Computed values

- the gas-phase reaction MoH4 → MoH3 + H: PBE0-D3(BJ) Mo-H distance to the leaving ligand in the reactant 1.687 Å, total Wiberg-Mayer bond order to the leaving ligand 0.95, relaxed force constant of the bond that breaks 214 N/m, Bader charge on the leaving ligand in the reactant -0.36 e, electronic dissociation energy to unrelaxed fragments 250 kJ/mol